* the first transition state in the aqueous cleavage of the Si-O bond of Si(OSiH3)F2-OSiH3 (a cluster model of SiO2) by F⁻, 6 further explicit waters, etchant at 1 mol/L, associative path; at this point: Si-F forms: B3LYP-D4/C-PCM internuclear distance of the scissile Si–O bond to the leaving group 1.610 angstrom, imaginary frequency (absolute value) 143 cm^-1, forming Si–F bond distance 2.352 angstrom, angle of the bond being formed to the leaving-group bond 81 degrees
* bare MgO(100), surface Mg atom (bonded to 5 O, and to N of the adsorbate; 0.1 Å above the adsorbate-free surface's top heavy atom; Mg-O 2.03 to 2.31 Å, Mg-adsorbate N 2.45 Å) beside intact adsorbed W(NtBu)2(NMe2)2, coverage 0.57 per nm²: PBEsol ΔSCF on r²SCAN+rVV10 geometries (remark: its lab check passed, but had no case like this) binding energy offset of the magnesium 2p3/2 photoemission peak from the substrate's own peak 0.61 eV
* one oxygen atom introduced into the amorphous W<sub>64</sub>B<sub>20</sub>N<sub>16</sub> structure, most favorable site in a single supercell, 1.99, 2.19, 2.21 and 2.27 Å from nearby W atoms, zero-point energy not included: r2SCAN meta-GGA (remark: not checked against measurements; a most stable site has a host atom moved to another place, and a lower one may have been missed; a learned potential made the glass) solution energy per atom at the most stable site relative to triplet O<sub>2</sub> gas -2.70 eV
* cubic Y2O3 (Ia-3), Ge on Y's site next to N on O's site, charge +1, spin 1/2, on the Y site with 6 O at a mean 2.28 Å, about C1 symmetry, nucleus: O with 4 Y at 2.19 to 2.31 Å, 4.69 Å from the atom with the most spin: HSE06 hybrid DFT isotropic hyperfine parameter a for ¹⁷O -3.02 MHz, axial component of the ¹⁷O hyperfine tensor, (A∥ − A<sub>iso</sub>)/2 -1.22 MHz, eQV_zz/h at the ¹⁷O nucleus -0.83 MHz, asymmetry of the EFG tensor 0.86, Voronoi atomic spin population ρ 0.006 electrons, integrated p spin density inside the atomic PAW sphere 0.005 electrons